Simulation summary

According to DFT-PBEsol, a single W adatom on Si(100)-(2×1), with one NH2 and one H on each dimer, and every NH2 on the same side of the row (including any reaction with the surface) (remark: the same calculation in r2SCAN+rVV10 missed its lab check; an atom lies within the surface; it reacts with the surface, and a lower structure may well be missing) has an adatom adsorption energy vs. free atom, sign chosen so that positive means bound of 5.80 eV.